Computed values

## TiAl3 (R-3m)
AM05 results
N(E) within ~0.4 eV of EF: 0.567 states/eV per atom